Calculated properties

Crystal	Symmetry	Method	Remark	Result
Sc2CoGa8	P4/mmm	r²SCAN	-	mean atoms-in-molecules (AIM) charge on Sc 1.41 e; mean atoms-in-molecules (AIM) charge on Co -0.59 e; mean atoms-in-molecules (AIM) charge on Ga -0.28 e
KNaSiF6	Pnma	r²SCAN	-	hole eff. mass (b direction) 6.3 m_e; m*_h,a 30 m_e
YIr3B2	P6/mmm	r²SCAN	metallic, and in good metals electrons carry most of the heat	electronic contribution to the thermal conductivity at 300 K (Wiedemann–Franz law) 15 W m-1 K-1; bulk-to-shear modulus ratio 1.97; longitudinal sound velocity 5.57 km/s; transverse speed of sound 3.07 km/s; average sound velocity 3.42 km/s; Debye temperature (Θ_D) 429 K; lower limit of lattice thermal conductivity 1.2 W m-1 K-1
Sn2Rb2CsF7	C2/m	r²SCAN	-	E above hull 57 meV/atom; atomisation energy per atom 3.92 eV/atom; mass density 4.08 g cm⁻³; DFT+SOC formation energy -2.674 eV/atom
PtZn2	Immm	r²SCAN	-	plasma frequency 8.06 eV; √⟨v_F²⟩ 11.7 ×10⁵ m/s; ρ_0λ product 9.00 ×10⁻¹⁶ Ω m²; lowest Drude plasma frequency 6.59 eV; Drude plasma energy (maximum over directions) 8.87 eV; ρλ along the most favorable axis 7.69 ×10⁻¹⁶ Ω m²
CrZrSi2	Immm	r²SCAN	-	mean Bader atomic volume of zirconium 13.6 Å³; mean Bader atomic volume of chromium 11.6 Å³; mean Bader atomic volume of silicon 17.5 Å³
RbAc2NpO8	P2/m	r2SCAN shifted to the HSE06 gap	-	refractive index n at 19° from [100] (λ = 589 nm) 2.13; real part of the refractive index for E ∥ b at 589 nm 2.14; refractive index (589 nm, 27° from c) 2.17
SnPd15Y4	P4/mmm	r²SCAN	-	Re(ε) at 633 nm 8.2; imaginary part of the dielectric function at 633 nm 20
NbTiHf	C2/m	r²SCAN	-	enthalpy of formation 0.06 eV/atom
CoAu2F8	C2/m	HSE	-	largest sphere-integrated Co moment magnitude 3.04 μ_B; largest sphere-integrated F moment magnitude 0.20 μ_B
In3Pd4Zr	P4/mmm	r²SCAN	-	plasma frequency 4.71 eV; √⟨v_F²⟩ 5.69 ×10⁵ m/s; ρ_0λ product 13.1 ×10⁻¹⁶ Ω m²; lowest Drude plasma frequency 4.36 eV; Drude plasma energy (maximum over directions) 4.87 eV; ρλ along the most favorable axis 12.8 ×10⁻¹⁶ Ω m²
CuCr2O6	P-1	r2SCAN+U	-	net spin moment 0.11 Bohr magnetons per atom
YBaKSi2O7	P21/c	r2SCAN + SOC	-	VB spin splitting 0.00 meV; linear-in-k valence-band spin-splitting parameter 0.00 eV Å; spin-orbit-induced spin splitting in the conduction band 0.00 meV; spin-splitting parameter α of the conduction band 0.00 eV Å
Ir4CoV4	I4/mmm	r²SCAN	-	CIE L* 85; a* value -1; b* value 0.00; C* 1
In5Ir2	C2/c	r²SCAN	-	electronic density of states N(E_F) with SO coupling 0.30 per eV per atom
Si2TeSe3	Cm	r2SCAN+rVV10	-	energy separation ΔE to the next valence band 0.62 eV